First-principles data

DFT (PBE) run on (0 0 1) orthorhombic Ag3Au surface in Pmmn, #59, 5.0 Å film (remark: doubtful: it includes the strain energy of another functional's geometry) finished: surface energy σ = 0.97 J/m2
DFT (PBE) run on (1 0 0) orthorhombic SnOsS surface in Pmn21, #31, 6.1 Å film (remark: doubtful: it includes the strain energy of another functional's geometry) finished: surface energy σ = 1.26 J/m2
DFT (PBEsol) run on TaAs in P-6m2, (11-20) surface, 6.8 Å film finished: surface energy σ = 2.21 J/m2
DFT (PBE) run on InSn in C2/m, (010) surface, 5.1 Å film (remark: doubtful: it includes the strain energy of another functional's geometry) finished: surface energy σ = 0.30 J/m2
LAK run on (0 0 1) orthorhombic InSe surface in Pnnm, #58, 10.3 Å film (remark: doubtful: it includes the strain energy of another functional's geometry) finished: surface energy σ = 0.47 J/m2
WC run on (11-20) rhombohedral AlGaNP surface in R3m, #160, 5.3 Å film (remark: doubtful: it includes the strain energy of another functional's geometry) finished: surface energy σ = 0.90 J/m2
DFT (PBE) run on (0 0 1) anticotunnite Na2S surface, 12.5 Å film (remark: doubtful: it includes the strain energy of another functional's geometry) finished: surface energy σ = 0.38 J/m2
PET-OMat-S (machine-learned potential) run on MgAg in R-3m, (11-20) surface, 8.9 Å film finished: surface energy σ = 0.77 J/m2
WC run on (1 1 0) zinc blende AlSb surface, 19.6 Å film (remark: doubtful: it includes the strain energy of another functional's geometry) finished: surface energy σ = 0.64 J/m2
DFT (PBEsol) run on (1 0 0) monoclinic InSc4N5 surface in C2/m, #12, 9.2 Å film finished: surface energy σ = 3.32 J/m2
DFT (LDA) run on Ni3Sn4 in C2/m, (001) surface, 5.0 Å film finished: surface energy σ = 1.10 J/m2
DFT (PBE) run on (0001) rhombohedral Ni3S2 surface in R32, #155, 4.7 Å film (remark: doubtful: it includes the strain energy of another functional's geometry) finished: surface energy σ = 1.18 J/m2